DFT results

Q: What does r2SCAN ΔSCF on r2SCAN+rVV10 geometries give for a surface Cu atom (bonded to 2 H and O, and to C of the adsorbate; 0.7 Å below the adsorbate-free surface's top heavy atom) beside reacted AlEt3 (split into C4H10Al (on Cu and O) and C2H5O (with O from the slab, with no bond to the surface)) on bare Cu2O(111) (coverage 0.81 per nm²) (remark: its lab check passed, but had no case like this; another termination may be more stable; the surface is metastable, as it has a lower form; other products may be lower; less sure for a transition metal in a compound)?
A: The core-level Cu 2p3/2 binding-energy shift (relative to the substrate's own line) is 0.61 eV, the initial-state part of the Cu 2p3/2 shift (relative to the substrate's own line) is -0.01 eV and the final-state (screening) part of the Cu 2p3/2 shift (relative to the substrate's own line) is 0.62 eV.

Task: estimate the BEEF-vdW on rev-vdW-DF2 geometries result for an ordered monolayer of the alcohol C18H38O (R-OH → RO* + H*, R = octadecyl, H* on a surface anion) on uncoated rutile-phase GeO2(110) (3.74 molecules per square nanometre, with 2 in the computational cell) (remark: this kind of calculation missed its lab check; sensitive to the slab's thickness; such changes were mostly too negative; protons moved, so the layer isn't quite the equation's product).
Answer: change in work function on coating (the step in the vacuum level, with no band bending) -2.25 eV